Simulation summary

crystal & space group & system & functional & remark & result \\
\hline
Co4Pt3Ni & Immm & (010) surface, 5.6 Å film & r2SCAN & - & surface energy γ 2.26 J m⁻² \\
rhombohedral magnesium telluride (MgTe) & R$\bar{3}$m, no. 166 & atomically thin sheet, 1 monolayer & HSE06+D3 & - & electron affinity (EA) 2.76 eV \\
MnNi6Ga & P4/mmm & - & PBEsol & - & a-axis lattice constant 3.524 Å; unit-cell edge length c 6.990 Å \\
half-Heusler MgCuSb & F$\bar{4}$3m, no. 216 & (110)-oriented surface, 8.7 Å thick film & r2SCAN & - & surface energy γ 0.82 J m⁻² \\
Sr4O3F2 & C2/m & (010) surface, 3.6 Å film & LDA & - & theoretical smallest direct gap 2.687 eV \\
monoclinic BaAg$_{2}$TiF$_{8}$ & P2/m, no. 10 & vanadium substituting for titanium, 1 of 4 replaced & r2SCAN & - & cell spin magnetic moment 1 μB; maximum spin magnetic moment on a single atom 0.851 μB \\
tetragonal Cs$_{2}$AgAuCl$_{6}$ & I4/mmm, no. 139 & - & r2SCAN & - & theoretical bandgap energy 0.63 eV \\
tetragonal SrMgPd$_{5}$P$_{2}$ & P4/mmm, no. 123 & neutral native magnesium interstitial, 36 atoms per supercell & PBEsol & - & electronic DOS in a window of about ±0.4 eV centered on the Fermi energy 0.298 states/eV per atom \\
monoclinic Y$_{2}$PdGa$_{2}$ & C2/m, no. 12 & - & PBEsol & - & volume per atom 20.8 Å^3/atom \\
monoclinic HfTiGe$_{4}$ & C2/m, no. 12 & (110)-oriented surface, 8.9 Å thick film & optB88-vdW & - & electronic DOS in a window of about ±0.2 eV centered on the Fermi energy 0.597 states/eV per atom \\
monoclinic HfGaF$_{5}$ & C2/c, no. 15 & tantalum substituting for hafnium, 1 of 4 replaced & HSE06 & doubtful & theoretical widest gap in the density of states around E$_{F}$ 2.677 eV \\
kawazulite (Bi$_{2}$Te$_{2}$Se) & - & silicon substituting for selenium, 1 of 7 replaced & LDA & - & substitutional energy 2.63 eV \\